Computed values

Al1 Ba1 In1 Te4(101) [#125], 8.1 Å thick film | DFT-PBEsol | E<sub>vac</sub> − E<sub>VBM</sub> 5.17 eV